CCSD(T) with measured sublimation enthalpies gives the reaction of 1 mol of Mo(CH2CHCHCH2)3 gas with 3/2 mol of NH3 gas yielding 1 mol of solid Mo, 21/4 mol of C2H4 gas and 3/2 mol of HCN gas a 298 K reaction enthalpy of 1.86 eV.
CCSD(T) with measured sublimation enthalpies and rev-vdW-DF2's formation energy of the solid gives the reaction TiCpCl3(g) + 12 Al(CH3)2Cl(g) + 5 H2(g) → Al3Ti(s) + 6 Al(CH3)Cl2(g) + 3 AlCl(g) + 23 CH3(g) a 298 K reaction enthalpy of 41.78 eV.
CCSD(T) with measured sublimation enthalpies gives the reaction RuCp2(g) → Ru(s) + 5 C2H2(g) a 298 K reaction enthalpy of 9.60 eV.
ωB97M-V with measured sublimation enthalpies and rev-vdW-DF2's formation energy of the solid predicts that the reaction ScCp3(g) + 3/2 [Al(N(CH3)2)3]2(g) → Al3Sc(s) + 9 CH3NCH2(g) + 15/2 C2H2(g) + 9/2 H2(g) (remark: this method missed its lab check) has a 298 K reaction enthalpy of 31.68 eV.
CCSD(T) with measured sublimation enthalpies and rev-vdW-DF2's formation energy of the solid predicts that the reaction 2 Ni(PF3)4(g) + SiCl4(g) + 2 H2(g) → Ni2Si(s) + 8 PF3(g) + 4 HCl(g) has a 298 K reaction enthalpy of 4.96 eV.
ωB97M-V with measured sublimation enthalpies and rev-vdW-DF2's formation energy of the solid gives the reaction 2 MoOCl4(g) + 7/2 SiH3N(CH3)2(g) → MoSi2(s) + MoO2Cl2(g) + 3/2 SiCl4(g) + 7/2 CH3NCH2(g) + 7 H2(g) (remark: this method missed its lab check) a 298 K reaction enthalpy of -2.88 eV.
CCSD(T) with measured sublimation enthalpies gives the reaction 1/2 [RhCl(PF3)2]2(g) + 1/2 HCOOH(g) → Rh(s) + 2 PF3(g) + 1/2 CO2(g) + HCl(g) a 298 K reaction enthalpy of 0.86 eV.
ωB97M-V with measured sublimation enthalpies and rev-vdW-DF2's formation energy of the solid predicts that the reaction TaF5(g) + 13/2 SiH3Cl(g) → TaSi2(s) + 5/4 SiF4(g) + 13/4 SiH2Cl2(g) + 13/2 H2(g), per TaF5 consumed (remark: this method missed its lab check) has a 298 K reaction enthalpy of -3.70 eV.
ωB97M(2) with measured sublimation enthalpies and rev-vdW-DF2's formation energy of the solid gives the reaction 1/2 [RhCl(CO)2]2(g) + 4/3 SiH3CH3(g) → RhSi(s) + 1/3 SiHCl3(g) + 2 CO(g) + 11/6 H2(g) + 4/3 CH3(g) (remark: the same calculation in ωB97M-V missed its lab check) a 298 K reaction enthalpy of 1.37 eV.
ωB97M-V with measured sublimation enthalpies and rev-vdW-DF2's formation energy of the solid predicts that the reaction Ni(acac)2(g) + AlI3(g) + 5/2 H2(g) → NiAl(s) + 2 CH3CCC(CH3)O(g) + 2 H2O(g) + 3 HI(g) (acac: acetylacetonate) (remark: this method missed its lab check) has a 298 K reaction enthalpy of 4.68 eV.
ωB97M(2) with measured sublimation enthalpies gives the reaction 5 Al(C2H5)3(g) + TaCl5(g) → Ta(s) + 5 Al(C2H5)2Cl(g) + 5/2 C2H4(g) + 5/2 C2H6(g) (remark: the same calculation in ωB97M-V missed its lab check) a 298 K reaction enthalpy of -2.12 eV.
CCSD(T) with measured sublimation enthalpies gives the reaction IrCp(CO)2(g) + 2 H2O(g) → Ir(s) + 3/4 CpH(g) + 3/4 CO2(g) + 5/2 CO(g) + 9/4 H2(g) a 298 K reaction enthalpy of 2.03 eV.